Compound & Space group & Case & Method & Remark & Result \\
\hline
NaMoSO & R3m & - & PET-OMAD-S (machine-learned potential) & - & incompressibility 98 GPa \\
Ca2HfRuO6 & P4/mmm & at the lattice parameters of Sr2HfRuO6 & HSEsol & doubtful & total magnetic moment per atom 0.21 Bohr magnetons per atom \\
Ta$_{2}$Si$_{4}$CGe$_{5}$ & P3m1 & - & PBE & - & ρ$_{calc}$ 6.766 g/cc; average distance from each atom to its closest neighbor 2.338 Å; a-axis lattice constant 3.169 Å; unit cell dimension c 23.97 Å; average of the 4 shortest interatomic distances from the Ta site 2.681 Å \\
BaSrRu2O6 & Amm2 & +1% uniaxial strain along [001] & PBEsol & - & largest Ru–ligand distance in the first coordination shell 2.046 Å; average transverse strain -0.244 % \\